Computed values

HSE06 predicts that S on the site of a dangling-bond As bonded to one As, one Ga and one In, near the Al2O3/As-terminated In0.5Ga0.5As(001) interface (in the In0.5Ga0.5As layer, 1.3 Å from its lower arsenic-terminated (001) boundary with Al2O3 (interface 2)) (remark: one site in one model; not checked against measurements) has a passivation reaction energy (negative if exothermic) exchanging atoms with orthorhombic S8 and grey As (Fermi level at mid-gap of In0.5Ga0.5As) of -0.74 eV.